B5N4As (I-4) by DFT-PBEsol -> formation energy -0.62 eV per atom
MgPSe (Pmn21) by vdW-DF2 -> formation energy -0.53 eV per atom
AgBO2 (C2/c) by MACE-MPA-0+D3(BJ) (machine-learned potential) -> formation energy -1.60 eV per atom
Pd3Pt (P-6m2) by PET-OMAD-S (machine-learned potential) -> formation energy 0.00 eV per atom
Ga3BN2P2 (P3m1) by r²SCAN+D3(BJ) -> formation energy -0.36 eV per atom
KNaMg2Bi2 (P4mm) by LAK -> formation energy -0.43 eV per atom
Ga2In2NAs3 (P3m1) by DFT (LDA) -> formation energy -0.01 eV per atom
LaAu3Cu2 (P6/mmm) by DFT (LDA) (remark: doubtful: it includes the strain energy of another functional's geometry) -> formation energy -0.35 eV per atom
GeHfO3 (P21/m) by DFT-r2SCAN -> formation energy -2.77 eV per atom
Ga2InAs3 (P63mc) by N12 -> formation energy -0.24 eV per atom
AuSnAs (P3m1) by SevenNet-l3i5 (machine-learned potential) -> formation energy -0.04 eV per atom
LaAuMgSb2 (P3m1) by r²SCAN+SOC -> formation energy -0.85 eV per atom
Pb3P4 (P-43m) by DFT (LDA) -> formation energy 0.30 eV per atom
Al5RhZr (P4/mmm) by PET-OMAD-S (machine-learned potential) -> formation energy -0.63 eV per atom
CdNaKS2 (I-4m2) by SCAN+rVV10 -> formation energy -1.11 eV per atom
InTiZnGa (Pmmm) by AM05 -> formation energy -0.27 eV per atom